Task: estimate the r2SCAN meta-GGA result for Pd diffusion along the coincidence interface of Cu(111) with β-Si3N4(0001) (matched at 9:1 surface cells, rotated by 0°, Si3N4 strained by -0.3% and -0.3%) (remark: this method missed its lab check; an idealized interface; may depend on the cell's width).
Answer: migration barrier of the Pd interstitial or interstitialcy (along [-101]) 2.28 eV and migration barrier of the Pd interstitial or interstitialcy (along [1-21]) 2.28 eV